At the GGA-PBE level, a sheet of Sc2Te3 (+2% uniaxial strain along a shortest lattice vector, other dimensions held) shows a lowest optical phonon frequency at Γ (imaginary shown as negative) of 44.31 1/cm.

At the PET-OMat-S (machine-learned potential) level, Li₂GdIn (Fm3̄m) shows a lowest optical phonon frequency at Γ (imaginary shown as negative) of 99.94 1/cm.

At the GGA-PBEsol level, TiSnO₄ (Cmmm) (remark: doubtful) shows a lowest optical phonon frequency at Γ (imaginary shown as negative) of -95.60 1/cm.

According to optB88-vdW, a two-dimensional structure of tin diselenide has a lowest optical phonon frequency at Γ (imaginary shown as negative) of 104.9 1/cm.

According to GGA-PBEsol, titanium monosilicide (Cmmm) has a lowest optical phonon frequency at Γ (imaginary shown as negative) of 149.8 1/cm.

According to GGA-PBEsol, cubic calcium fluoride (ε_biax = -3% in the (001) plane, all other strains zero) has a lowest optical phonon frequency at Γ (imaginary shown as negative) of 295.2 1/cm and an ε∞ (isotropic average) of 2.356. Experiment gives unstrained CaF2 (Fm-3m) an electronic permittivity of 2.04.

At the MACE-MPA-0 (machine-learned potential) level, ScInN₂ (R3̄m) shows a lowest optical phonon frequency at Γ (imaginary shown as negative) of 93.09 1/cm.

According to r²SCAN+D3(BJ), WMoS4 (P-6m2) (+1.5% uniaxial strain along [0001], other dimensions held) has a lowest optical phonon frequency at Γ (imaginary shown as negative) of 26.09 1/cm.

At the MACE-MPA-0 (machine-learned potential) level, FeNiO₂ (P4/mmm) shows a lowest optical phonon frequency at Γ (imaginary shown as negative) of 152.6 1/cm.

According to MACE-MPA-0 (machine-learned potential), Fe3NiB4 (Imm2) has a lowest optical phonon frequency at Γ (imaginary shown as negative) of 166.9 1/cm.

At the GGA-PBEsol level, Li5SbO (F-43m) shows a lowest optical phonon frequency at Γ (imaginary shown as negative) of -72.50 1/cm.

According to GGA-PBE, In4GaAs2Bi3 (I-4m2) (remark: doubtful: differences from other cells or methods may come from unequal k-meshes, smearings or other settings) has a lowest optical phonon frequency at Γ (imaginary shown as negative) of 18.39 1/cm.